Simulation summary

* In3PS3 (Cmc21): r²SCAN elastic shear modulus 20 GPa, Young's modulus 50 GPa
* SnTi3O (Pm-3m): r2SCAN+rVV10 largest atomic magnetic moment 0.62 Bohr magnetons, magnetic polarization J 0.52 T, absolute DOS spin polarization at EF 11 %, energetic preference for ferromagnetism over the lowest-lying alternative ordering 10 meV per magnetic atom
* SrZnMnP2O8 (P-1): r2SCAN+U formation energy -2.64 eV per atom
* Ga2AgLiTe4 (I-4): a fit to the RPA's screening (on r2SCAN's bands) screening parameter 1.13 Å⁻¹
* cubic NiS2: r²SCAN formation energy -0.43 eV per atom [measured: formation enthalpy = -131.38 kJ/mol (298 K)]
* GaPd4Mn2Sb (R-3m): r²SCAN formation energy -0.51 eV per atom
* Th2C2Te (C2/c): r²SCAN elastic shear modulus 49 GPa, Young's modulus 125 GPa
* Bi2MgSe4 (R-3m): HSE06, with r2SCAN's spin-orbit correction calculated absorber energy bandgap (Eg) in the photodiode 0.54 eV
* Cu2HgSiTe2Se2 (Fmm2), (100) surface: r²SCAN surface energy σ 0.42 J/m2
* BaMo2O4(PO4)2 (P21/c): r²SCAN formation energy -2.46 eV per atom
* Mg5SeS4 (R-3m): HSE06 calculated Eg (direct) 3.89 eV
* TaCu2KSe4 (Ama2): DD-r2SCANH with spin-orbit coupling DD-r2SCANH minimum direct gap minus fundamental gap 0.03 eV
* wurtzite-derived Zn2PN3: phonons at Γ and the response to a field (r2SCAN) static permittivity entered in the AMSET transport calculation 10.4, effective polar optical phonon energy 79 meV
* LaCa2GeN (P4/mmm): r²SCAN atomic volume 23.1 Å^3/atom
* TiHf4N5 (R-3m): r²SCAN ρ_calc 12.35 g cm⁻³, energy above the convex hull of competing phases 43 meV atom⁻¹, cohesive energy Ec 7.34 eV per atom, DOS at EF 0.33 per eV per atom
* Sc4P3S (Cmmm): phonons alone in r2SCAN, at 300 K electronic mean free path ℓ at T = 300 K 16.2 nm, r2SCAN electron-phonon resistivity at 300 K, SOC-corrected where applicable 13.71 micro-ohm cm